DFT results

r2SCAN meta-GGA predicts that Y6Pt13Ga4 (space group Im-3m, #229) has a G of 59.0 GPa, an E-modulus of 158 GPa, a Poisson's ratio ν of 0.33, a density of 13 g/cm³, a bulk modulus under hydrostatic loading of 158 GPa and a universal anisotropy index A^U of 0.52.
r²SCAN+rVV10 gives Ca2LaCuSe4 (space group Cmcm, #63) a G of 32.5 GPa, an E-modulus of 82.7 GPa, a Poisson's ratio ν of 0.27, a density of 5.06 g/cm³, a bulk modulus under hydrostatic loading of 60.5 GPa and a universal anisotropy index A^U of 0.39.
r2SCAN meta-GGA predicts that Ti5Mn4Fe (space group P4/mmm) has a G of 62.7 GPa, an E-modulus of 144 GPa, a Poisson's ratio ν of 0.15, a density of 6.24 g/cm³, a bulk modulus under hydrostatic loading of 67.2 GPa and a universal anisotropy index A^U of 0.08.
r²SCAN+U+rVV10 gives Co(O2)F2 (space group P2/c, #13) a G of 11.7 GPa, an E-modulus of 30.4 GPa, a Poisson's ratio ν of 0.30, a density of 3.15 g/cm³, a bulk modulus under hydrostatic loading of 19.4 GPa and a universal anisotropy index A^U of 7.0.
r2SCAN meta-GGA predicts that MgTi2MnRh2Al2 (space group P-4m2) has a G of 64.4 GPa, an E-modulus of 168 GPa, a Poisson's ratio ν of 0.30, a density of 6.10 g/cm³, a bulk modulus under hydrostatic loading of 142 GPa and a universal anisotropy index A^U of 2.2.
r2SCAN meta-GGA gives Li6OsN4 (space group P4_2/nmc, #137) a G of 66.1 GPa, an E-modulus of 159 GPa, a Poisson's ratio ν of 0.20, a density of 4.46 g/cm³, a bulk modulus under hydrostatic loading of 87.2 GPa and a universal anisotropy index A^U of 0.04.
r2SCAN meta-GGA predicts that Ca4Bi2O9 (space group P-3c1, #165) has a G of 50.4 GPa, an E-modulus of 131 GPa, a Poisson's ratio ν of 0.30, a density of 5.53 g/cm³, a bulk modulus under hydrostatic loading of 109 GPa and a universal anisotropy index A^U of 0.11.
r2SCAN meta-GGA predicts that TiRhPtAl (space group I-4m2, #119) has a G of 87.4 GPa, an E-modulus of 231 GPa, a Poisson's ratio ν of 0.32, a density of 10.7 g/cm³, a bulk modulus under hydrostatic loading of 215 GPa and a universal anisotropy index A^U of 0.92.
r2SCAN meta-GGA gives Y2Pt (space group Pnma, #62) a G of 24.2 GPa, an E-modulus of 65.5 GPa, a Poisson's ratio ν of 0.35, a density of 8.20 g/cm³, a bulk modulus under hydrostatic loading of 73.7 GPa and a universal anisotropy index A^U of 0.40.
r2SCAN meta-GGA predicts that La6PdAl2 (space group P-62m, #189) has a G of 17.6 GPa, an E-modulus of 45.2 GPa, a Poisson's ratio ν of 0.28, a density of 6.01 g/cm³, a bulk modulus under hydrostatic loading of 33.9 GPa and a universal anisotropy index A^U of 0.36.
r2SCAN meta-GGA gives MgVRuIr (space group F-43m) a G of 119 GPa, an E-modulus of 304 GPa, a Poisson's ratio ν of 0.28, a density of 11.1 g/cm³, a bulk modulus under hydrostatic loading of 226 GPa and a universal anisotropy index A^U of 0.02.
r2SCAN meta-GGA gives Li2PtAl (space group F-43m, #216) a G of 40.5 GPa, an E-modulus of 106 GPa, a Poisson's ratio ν of 0.31, a density of 7.21 g/cm³, a bulk modulus under hydrostatic loading of 91.6 GPa and a universal anisotropy index A^U of 1.9.